DFT results

According to HISS, a 2D form of ordered PtS₀.₅Se₁.₅ has a theoretical widest gap near the Fermi level of 2.419 eV and a theoretical gap between filled and empty levels of 2.419 eV.